Computed values

| Crystal | Space group | System | Functional | Result |
|---|---|---|---|---|
| trigonal Mg2O3V | P-3m1 | temperature: 300, mass of: V, mass: 58.7 | Boltzmann equation in r2SCAN, with V's mass set to 58.7 | mean phonon Γ/ω at room temperature (r2SCAN BTE, atomic mass of one species altered) 0.70 %; coherence fraction κ_C/(κ_P + κ_C) at room temperature from r2SCAN BTE calculations with one element's mass modified 1.02 %; r2SCAN BTE 4ph share of heat-carrying phonon scattering at room temperature with mass substitution on one element 9.8 %; mean free path Λ_50 at which the normalized cumulative κ_lat reaches 0.5 (r²SCAN BTE, one element's mass modified, T = 300 K) 30.7 nm |
| CsRbAgTaTe4 | P-1 | temperature: 300, mass of: Rb, mass: 132.9 | Boltzmann equation in r2SCAN+rVV10, with Rb's mass set to 132.9 | mean phonon Γ/ω at room temperature (r2SCAN BTE, atomic mass of one species altered) 9.43 % |